Simulation summary

rhombohedral RbMn$_{3}$AlO$_{8}$ [R$\bar{3}$m, no. 166] by r2SCAN+rVV10 -> bulk modulus B$_{0}$ 64 GPa